When the first intermediate in the aqueous cleavage of the Hf-O bond of Hf(OSiH3)2(OH)-OSiH3 (a cluster model of a silicate of Hf) by F⁻ (3 further explicit waters, etchant at 1 mol/L, a path on which the metal first binds the new group; at this point: with the bond whole and a new group other than water on the metal) is calculated with ωB97M-V/SMD//B3LYP-D4, the Hf–O(leaving group) Wiberg bond index is 0.68, the central Hf atomic charge (IAO) is 1.69 e, the leaving-oxygen IAO charge is -0.98 e and the Wiberg bond index of the newly formed Hf–F bond is 0.60. We ran ωB97M-V/SMD//B3LYP-D4 on the first transition state in the aqueous cleavage of the Hf-O bond of Hf(OH)3-OHf(OH)3 (a cluster model of HfO2) by H2O2 (keeping its O-O bond) (3 further explicit waters, etchant at 1 mol/L, a path on which the metal first binds the new group; at this point: Hf-O forms) and found that its Hf–O(leaving group) Wiberg bond index is 0.44 and its Wiberg bond index (WBI) for the incipient Hf–O bond is 0.17. When the aqueous OH⁻ cleavage transition state of the Hf-O bond in the HfF3-OHf(OH)3 cluster model of HfO2 (3 further explicit waters, etchant at 1 mol/L, hydrolysis; at this point: Hf-O breaks) is calculated with ωB97M-V/SMD//B3LYP-D4, the Hf–O(leaving group) Wiberg bond index is 0.06, the central Hf atomic charge (IAO) is 1.88 e and the leaving-oxygen IAO charge is -0.89 e. We ran ωB97M-V/SMD//B3LYP-D4 on the first transition state in the aqueous cleavage of the Hf-O bond of Hf(OH)3-OTi(OH)3 (a cluster model of doped or mixed HfO2) by HCl (3 further explicit waters, etchant at 1 mol/L, its parts already together, a path on which the metal first binds the new group; at this point: Hf-Cl forms) and found that its Hf–O(leaving group) Wiberg bond index is 0.50.